Calculations on Cm₆HfO₁₂ (R3̄) (absolute temperature 300 K) with r2SCAN meta-GGA yield a lattice thermal conductivity (κl) along [100] of 5.5 W m-1 K-1, a b-axis lattice thermal conductivity of 5.5 W m-1 K-1 and a lattice thermal conductivity along the c axis of 5.7 W m-1 K-1.
Calculations on TlSmS₂ (R3̄m) (absolute temperature 300 K) with r2SCAN+rVV10 yield a lattice thermal conductivity (κl) along [100] of 2.3 W m-1 K-1, a b-axis lattice thermal conductivity of 2.3 W m-1 K-1 and a lattice thermal conductivity along the c axis of 1.4 W m-1 K-1.